DFT results

Within r2SCAN with HSE06 band edges, a strontium dopant on a rubidium site in Rb₂WO₄ in C2/m, monoclinic (site 4i at 0.34 0 0.26) is found to have a zero-phonon line for hole capture in charge state 0 of 5.31 eV, a reorganization energy for hole capture by the q = 0 defect of 1.52 eV, a mean phonon energy ħω for hole capture at q = 0 of 55 meV, a classical activation energy for non-radiative capture of a hole by the defect with charge 0 of 2.35 eV, a free-to-bound emission peak (radiative hole capture, initial q = 0) of 3.79 eV and a free-to-bound emission linewidth at 300 K (hole capture in charge state 0) of 0.77 eV.